Simulation summary

When a sheet of trigonal PtSeTe [P3m1, no. 156] (3 layers) is calculated with r²SCAN+D3(BJ)-ATM, the energy of cleavage is 0.47 J m⁻².